Computed values

Li1 Na1 Nb2 O6 (R3, rhombohedral), (0001) in-plane biaxial strain of +1.5%, no out-of-plane cell relaxation | PW91 (remark: doubtful: the k-points may have missed a band edge, or a crossing of bands) | m_e*: 1.41 mₑ
Mg1 N1 Sb1 Si1 (P3m1, trigonal) | RPBE (remark: doubtful: the gap is so narrow that the bands may be inverted) | m_e*: 0.28 mₑ
Ba1 Ca1 O6 Ti2 (Amm2, orthorhombic), -1.5% biaxial strain parallel to (001) | DFT-PBE | m_e*: 0.77 mₑ
Lu1 O7 Si2 Y1 (C2/m, monoclinic), -1% biaxial strain parallel to (100) | DFT-PBEsol | m_e*: 0.48 mₑ